* gas-phase reaction CoCp(CO)2 + Si(OH)(OSiH3)3 → Co(OH)(CO)2 + Si(OSiH3)3(cyclo[CHCHCHCHCH]), second reactant: a molecular model of a lone silanol; surface modeled: silica: transition-state theory with Eckart tunneling on PW6B95-D3(BJ)//ωB97X-D3(BJ) (remark: not checked against measurements; another of the model's groups binds in the highest saddle, which may lie too low; needs a change of spin, so may be far slower; another path, which needs no crossing of spins, may set the rate) log10 of the rate constant in cm³ molecule⁻¹ s⁻¹ (100 °C, triplet path, high-pressure limit) -39.7, log10 of the rate constant in cm³ molecule⁻¹ s⁻¹ (200 °C, triplet path, high-pressure limit) -33.5, log10 of the rate constant in cm³ molecule⁻¹ s⁻¹ (300 °C, triplet path, high-pressure limit) -30.4, log10 of the rate constant in cm³ molecule⁻¹ s⁻¹ (400 °C, triplet path, high-pressure limit) -28.3
* homogeneous gas-phase protolytic reaction between Ti(OH)Br$_{3}$ and H$_{2}$O producing Ti(OH)$_{2}$Br$_{2}$ and HBr: transition-state theory with Eckart tunneling on PBE0-D3(BJ)//ωB97X-D3(BJ) (remark: the same calculation in ωB97M-V missed its lab check on rates) log10 of the rate constant in cm³ molecule⁻¹ s⁻¹ (100 °C, high-pressure limit) -18.3, log10 of the rate constant in cm³ molecule⁻¹ s⁻¹ (200 °C, high-pressure limit) -17.3, log10 of the rate constant in cm³ molecule⁻¹ s⁻¹ (300 °C, high-pressure limit) -16.6, log10 of the rate constant in cm³ molecule⁻¹ s⁻¹ (400 °C, high-pressure limit) -16.1
* the gas-phase addition MoOCl3 + SiH2Cl2 → Mo(SiH2ClO)Cl4: transition-state theory with Eckart tunneling on r²SCAN-D4//ωB97X-D3(BJ) (remark: not checked against measurements; may be far slower at low pressure) log10 of the rate constant in cm³ molecule⁻¹ s⁻¹ (100 °C, high-pressure limit) -22.8, log10 of the rate constant in cm³ molecule⁻¹ s⁻¹ (200 °C, high-pressure limit) -21.3, log10 of the rate constant in cm³ molecule⁻¹ s⁻¹ (300 °C, high-pressure limit) -20.3, log10 of the rate constant in cm³ molecule⁻¹ s⁻¹ (400 °C, high-pressure limit) -19.6
* gas-phase reaction Ru(dmpd)2 + Si(OH)(NH2)3 → Ru(OSi(NH2)3)(dmpd) + Hdmpd, second reactant: a molecular model of a silanol on nitride; surface modeled: silicon nitride; Hdmpd: 2,4-dimethyl-1,3-pentadiene, dmpd: 2,4-dimethylpentadienyl: transition-state theory with Eckart tunneling on r²SCAN-D4//ωB97X-D3(BJ) (remark: not checked against measurements) log10 of the rate constant in cm³ molecule⁻¹ s⁻¹ (100 °C, high-pressure limit) -21.3, log10 of the rate constant in cm³ molecule⁻¹ s⁻¹ (200 °C, high-pressure limit) -20.2, log10 of the rate constant in cm³ molecule⁻¹ s⁻¹ (300 °C, high-pressure limit) -19.5, log10 of the rate constant in cm³ molecule⁻¹ s⁻¹ (400 °C, high-pressure limit) -19.0
* homogeneous gas-phase protolytic reaction between WO$_{2}$Cl$_{2}$ and HBr producing WO$_{2}$BrCl and HCl: transition-state theory with Eckart tunneling on CCSD(T)//ωB97X-D3(BJ) (remark: the same calculation in ωB97M-V missed its lab check on rates; its basis overbinds saddles with such heavy atoms, so the barrier is probably too low) log10 of the rate constant in cm³ molecule⁻¹ s⁻¹ (100 °C, high-pressure limit) -20.7, log10 of the rate constant in cm³ molecule⁻¹ s⁻¹ (200 °C, high-pressure limit) -19.2, log10 of the rate constant in cm³ molecule⁻¹ s⁻¹ (300 °C, high-pressure limit) -18.1, log10 of the rate constant in cm³ molecule⁻¹ s⁻¹ (400 °C, high-pressure limit) -17.4
* gas-phase ligand-exchange reaction WOF$_{4}$ + SiCl(CH$_{3}$)$_{3}$ → WOClF$_{3}$ + SiF(CH$_{3}$)$_{3}$: transition-state theory with Eckart tunneling on r²SCAN-D4//ωB97X-D3(BJ) (remark: not checked against measurements) log10 of the rate constant in cm³ molecule⁻¹ s⁻¹ (100 °C, high-pressure limit) -23.9, log10 of the rate constant in cm³ molecule⁻¹ s⁻¹ (200 °C, high-pressure limit) -22.0, log10 of the rate constant in cm³ molecule⁻¹ s⁻¹ (300 °C, high-pressure limit) -20.8, log10 of the rate constant in cm³ molecule⁻¹ s⁻¹ (400 °C, high-pressure limit) -20.0
* the gas-phase protolysis SnCl4 + CH3CH(CH3)OH → Sn(CH3CH(CH3)O)Cl3 + HCl: transition-state theory with Eckart tunneling on ωB97M-V//ωB97X-D3(BJ) (remark: this method missed its lab check on rates) log10 of the rate constant in cm³ molecule⁻¹ s⁻¹ (100 °C, high-pressure limit) -20.7, log10 of the rate constant in cm³ molecule⁻¹ s⁻¹ (200 °C, high-pressure limit) -19.5, log10 of the rate constant in cm³ molecule⁻¹ s⁻¹ (300 °C, high-pressure limit) -18.7, log10 of the rate constant in cm³ molecule⁻¹ s⁻¹ (400 °C, high-pressure limit) -18.2
* the gas-phase oxidative addition Ir(CH2CHCH2)(CO)2 + HI → IrH(CH2CHCH2)I(CO)2: transition-state theory with Eckart tunneling on PBE0-D3(BJ)//ωB97X-D3(BJ) (remark: the same calculation in ωB97M-V missed its lab check on rates; overstated, as the saddle lies below the reactants; may be far slower at low pressure) log10 of the rate constant in cm³ molecule⁻¹ s⁻¹ (100 °C, high-pressure limit) -10.3, log10 of the rate constant in cm³ molecule⁻¹ s⁻¹ (200 °C, high-pressure limit) -11.0, log10 of the rate constant in cm³ molecule⁻¹ s⁻¹ (300 °C, high-pressure limit) -11.5, log10 of the rate constant in cm³ molecule⁻¹ s⁻¹ (400 °C, high-pressure limit) -11.8
* homogeneous gas-phase protolytic reaction between MoF$_{5}$ and CH$_{3}$OH producing Mo(CH$_{3}$O)F$_{4}$ and HF: transition-state theory with Eckart tunneling on CCSD(T)//ωB97X-D3(BJ) (remark: the same calculation in ωB97M-V missed its lab check on rates; overstated, as the saddle lies below the reactants; its basis overbinds saddles with such heavy atoms, so the barrier is probably too low) log10 of the rate constant in cm³ molecule⁻¹ s⁻¹ (100 °C, high-pressure limit) -11.2, log10 of the rate constant in cm³ molecule⁻¹ s⁻¹ (200 °C, high-pressure limit) -11.9, log10 of the rate constant in cm³ molecule⁻¹ s⁻¹ (300 °C, high-pressure limit) -12.3, log10 of the rate constant in cm³ molecule⁻¹ s⁻¹ (400 °C, high-pressure limit) -12.6
* homogeneous gas-phase protolytic reaction between SiH$_{2}$I$_{2}$ and H$_{2}$O$_{2}$ producing SiHI$_{2}$OOH and H$_{2}$: transition-state theory with Eckart tunneling on ωB97M-V//ωB97X-D3(BJ) (remark: this method missed its lab check on rates) log10 of the rate constant in cm³ molecule⁻¹ s⁻¹ (100 °C, high-pressure limit) -32.8, log10 of the rate constant in cm³ molecule⁻¹ s⁻¹ (200 °C, high-pressure limit) -29.0, log10 of the rate constant in cm³ molecule⁻¹ s⁻¹ (300 °C, high-pressure limit) -26.4, log10 of the rate constant in cm³ molecule⁻¹ s⁻¹ (400 °C, high-pressure limit) -24.6
* gas-phase SiH$_{2}$Cl$_{2}$ activation by Mo(C$_{6}$H$_{6}$)(CO)$_{2}$ through oxidative addition to yield Mo(SiH$_{2}$Cl)(C$_{6}$H$_{6}$)Cl(CO)$_{2}$: transition-state theory with Eckart tunneling on ωB97M-V//ωB97X-D3(BJ) (remark: this method missed its lab check on rates; part of the path wasn't followed, so the barrier may be higher; overstated, as the saddle lies below the reactants; may be far slower at low pressure) log10 of the rate constant in cm³ molecule⁻¹ s⁻¹ (100 °C, high-pressure limit) -9.8, log10 of the rate constant in cm³ molecule⁻¹ s⁻¹ (200 °C, high-pressure limit) -10.7, log10 of the rate constant in cm³ molecule⁻¹ s⁻¹ (300 °C, high-pressure limit) -11.6, log10 of the rate constant in cm³ molecule⁻¹ s⁻¹ (400 °C, high-pressure limit) -12.1
* gas-phase abstraction Cu(P(CH3)3)(acac) + O → Cu(P(CH2)(CH3)2)(acac) + OH, acac: acetylacetonate: transition-state theory with Eckart tunneling on ωB97M-V//ωB97X-D3(BJ) (remark: not checked against measurements; in ωB97M-V at 300 °C it's limited by collisions, so only an upper bound; overstated, as the saddle lies below the reactants; the pair may be trapped as a complex) log10 of the rate constant in cm³ molecule⁻¹ s⁻¹ (100 °C, high-pressure limit) -9.2, log10 of the rate constant in cm³ molecule⁻¹ s⁻¹ (200 °C, high-pressure limit) -9.2, log10 of the rate constant in cm³ molecule⁻¹ s⁻¹ (300 °C, high-pressure limit) -9.2, log10 of the rate constant in cm³ molecule⁻¹ s⁻¹ (400 °C, high-pressure limit) -9.1
* homogeneous gas-phase protolytic reaction between SiCl$_{4}$ and CH$_{3}$SH producing SiCl$_{3}$SCH$_{3}$ and HCl: transition-state theory with Eckart tunneling on CCSD(T)//ωB97X-D3(BJ) (remark: the same calculation in ωB97M-V missed its lab check on rates) log10 of the rate constant in cm³ molecule⁻¹ s⁻¹ (100 °C, high-pressure limit) -33.7, log10 of the rate constant in cm³ molecule⁻¹ s⁻¹ (200 °C, high-pressure limit) -29.5, log10 of the rate constant in cm³ molecule⁻¹ s⁻¹ (300 °C, high-pressure limit) -26.8, log10 of the rate constant in cm³ molecule⁻¹ s⁻¹ (400 °C, high-pressure limit) -24.8
* gas-phase ligand-exchange reaction AlH(CH$_{3}$)$_{2}$ + SiCl(CH$_{3}$)$_{3}$ → AlH(CH$_{3}$)Cl + Si(CH$_{3}$)$_{4}$: transition-state theory with Eckart tunneling on PW6B95-D3(BJ)//ωB97X-D3(BJ) (remark: not checked against measurements) log10 of the rate constant in cm³ molecule⁻¹ s⁻¹ (100 °C, high-pressure limit) -26.4, log10 of the rate constant in cm³ molecule⁻¹ s⁻¹ (200 °C, high-pressure limit) -24.1, log10 of the rate constant in cm³ molecule⁻¹ s⁻¹ (300 °C, high-pressure limit) -22.6, log10 of the rate constant in cm³ molecule⁻¹ s⁻¹ (400 °C, high-pressure limit) -21.5
* gas-phase ligand exchange Cu(P(CH3)3)(acac) + BH3 → CuH(P(CH3)3) + BH2OC(CH3)(CHC(CH3)(O)), acac: acetylacetonate: transition-state theory with Eckart tunneling on PBE0-D3(BJ)//ωB97X-D3(BJ) (remark: not checked against measurements) log10 of the rate constant in cm³ molecule⁻¹ s⁻¹ (100 °C, high-pressure limit) -16.5, log10 of the rate constant in cm³ molecule⁻¹ s⁻¹ (200 °C, high-pressure limit) -16.0, log10 of the rate constant in cm³ molecule⁻¹ s⁻¹ (300 °C, high-pressure limit) -15.6, log10 of the rate constant in cm³ molecule⁻¹ s⁻¹ (400 °C, high-pressure limit) -15.3
* gas-phase insertion MoH2(EtCp)2 + SiH2 → MoH(EtCp)2(SiH3): transition-state theory with Eckart tunneling on ωB97M-V//ωB97X-D3(BJ) (remark: this method missed its lab check on rates; in ωB97M-V at 300 °C it's limited by collisions, so only an upper bound; overstated, as the saddle lies below the reactants; may be far slower at low pressure) log10 of the rate constant in cm³ molecule⁻¹ s⁻¹ (100 °C, high-pressure limit) -9.4, log10 of the rate constant in cm³ molecule⁻¹ s⁻¹ (200 °C, high-pressure limit) -9.3, log10 of the rate constant in cm³ molecule⁻¹ s⁻¹ (300 °C, high-pressure limit) -9.3, log10 of the rate constant in cm³ molecule⁻¹ s⁻¹ (400 °C, high-pressure limit) -9.5